DFT results

1. EuCd (Pm-3m, no. 221): r2SCAN bulk elastic modulus 34 GPa
2. Sc3Bi2S (P-3m1): r2SCAN cell volume per atom 23.6 Å³/atom
3. AuTi$_5$N$_4$ (R-3m, no. 166): r2SCAN, for its lowest face surface energy γ 1.46 J m⁻², Φ 3.33 eV
4. calcite-type scandium borate (R-3c, no. 167): r2SCAN+U rigidity modulus 86 GPa, Young's modulus E 222 GPa
5. Li$_3$AuS$_2$ (Ibam, no. 72): r2SCAN+rVV10 bulk elastic modulus 44 GPa
6. Sc$_2$Se$_3$ (scandium(III) selenide) (Fddd, no. 70): the study of doping limits (r2SCAN, against HSE06's band edges) n-type doping limit below the CBM -0.74 eV, E$_F$ − E$_V$ at the p-type doping limit 0.16 eV
7. (105)-oriented Re$_2$Al surface (I4/mmm, no. 139): PBEsol surface energy 3.17 J m⁻²
8. Ag$_8$PbCd$_3$Si$_4$Te$_8$Se$_8$ (C2, no. 5): r2SCAN+rVV10 total magnetic moment per atom 0.00 μB per atom